formula	symmetry	theory	phonon mean free path at 50% cumulative lattice thermal conductivity at 300 K (BTE, r2SCAN+U) [nm]	relative weight of four-phonon processes in the scattering of heat-conducting phonons at 300 K (r2SCAN+U Boltzmann transport) [%]
alpha-Fe2SiO4	-	r²SCAN+U	16.9	9.0
Ca3MnO4	C2/m	r²SCAN+U	10.7	15.5
Li2TiV2O6	C2/m	r²SCAN+U	19.6	7.0
CaLaFeSnO6	Pc	r²SCAN+U	49.5	6.7